DFT results

HSE06 gives GaO in Imm2 a computed band-gap energy of 2.82 eV. HSE06 predicts that ZnN₄H₈Cl₂ in No. 12 has a computed band-gap energy of 6.38 eV. PBEsol gives NbTi₈ in No. 191 a computed band-gap energy of 0.00 eV. DD-r2SCANH with spin-orbit coupling predicts that Sc2Se3 in Fddd has a computed band-gap energy of 1.39 eV. In the lab, it shows a band gap of 2.13 eV. evGW0 gives BiLa₃O₇ in No. 63 a computed band-gap energy of 3.32 eV. r2SCANh predicts that BaSrAuN in Cmcm has a computed band-gap energy of 0.43 eV. r2SCAN+rVV10 predicts that cubic K₂TeCl₆ has a computed band-gap energy of 2.59 eV. PBEsol gives CrB-type AlHf in No. 63 a computed band-gap energy of 0.00 eV.